First-principles data

crystal, space group, case, theory, result, measured
NdMo6O2S6, R-3, -, DFT-r2SCAN, density 6.07 g/cm3; energy relative to the most stable decomposition products 47 meV/atom; DOS at the Fermi level 0.40 per eV per atom, -
monoclinic Ba₃CaCu₅Ag, P2₁/m, -, DFT-r2SCAN, density 5.45 g/cm3; E_coh 3.09 eV/atom; DOS at the Fermi level 0.519 per eV per atom, -
trigonal Cs₄La₇Th₅Ge₁₀Se₁₄, P3m1, -, DFT-r2SCAN, density 6.03 g/cm3; energy relative to the most stable decomposition products 138 meV/atom; E_coh 4.83 eV/atom; DOS at the Fermi level 0.19 per eV per atom, -
orthorhombic GaAsSe, Pnma, -, DFT-r2SCAN, density 4.78 g/cm3; energy relative to the most stable decomposition products -5 meV/atom; E_coh 3.24 eV/atom, -
rhombohedral Ni₄Mn₄Ti₇TaO₂₄, R3, -, DFT-r2SCAN, density 5.35 g/cm3; energy relative to the most stable decomposition products 33 meV/atom; E_coh 6.12 eV/atom; DOS at the Fermi level 0.25 per eV per atom, -
cubic TiV₂O₇, Pa-3, -, DFT-r2SCAN, density 2.77 g/cm3; energy relative to the most stable decomposition products -20 meV/atom; E_coh 6.14 eV/atom, -
triclinic PbCd₂Zn₄In₈Se₂₀, P1, -, r²SCAN+rVV10, density 5.55 g/cm3; energy relative to the most stable decomposition products 38 meV/atom; E_coh 3.18 eV/atom, -
monoclinic CaAg₂MgF₆, P2₁/c, -, r²SCAN+rVV10, density 4.94 g/cm3; energy relative to the most stable decomposition products 44 meV/atom; E_coh 4.45 eV/atom, -
rhombohedral In₂O₃ (indium oxide), R-3, -, DFT-r2SCAN, density 7.01 g/cm3; energy relative to the most stable decomposition products 41 meV/atom; E_coh 4.47 eV/atom, "In2O3 (D5_3, Ia-3): density = 7.179 g/cm³; In2O3 (Ia-3): cohesive energy = 4.46 eV per atom (heats of formation)"
tetragonal La₈Ge₅Se, I-4, -, DFT-r2SCAN, density 6.33 g/cm3; energy relative to the most stable decomposition products 27 meV/atom; E_coh 4.93 eV/atom; DOS at the Fermi level 1.03 per eV per atom, -
triclinic Bi₂O₂(SO₃), P1, non-spin-polarized, DFT-r2SCAN, density 7.76 g/cm3; E_coh 4.06 eV/atom, -
monoclinic SrRh₃O₆, C2/m, -, DFT-r2SCAN, density 5.92 g/cm3; energy relative to the most stable decomposition products 9 meV/atom; E_coh 4.93 eV/atom; DOS at the Fermi level 0.34 per eV per atom, -
trigonal LiGdMg₂Mo₆O₁₆, P3m1, -, r²SCAN+U, density 5.74 g/cm3; energy relative to the most stable decomposition products 100 meV/atom, -
Cs6SbTe5O11F7, P-1, -, r²SCAN+rVV10, density 4.84 g/cm3; energy relative to the most stable decomposition products 16 meV/atom, -
ErCuO2, R-3m, -, DFT-r2SCAN, density 7.38 g/cm3; energy relative to the most stable decomposition products 26 meV/atom, -
monoclinic Na₂Cu₂MgZnTe₄, P2₁/m, -, DFT-r2SCAN, density 4.90 g/cm3; energy relative to the most stable decomposition products 79 meV/atom; E_coh 2.84 eV/atom, -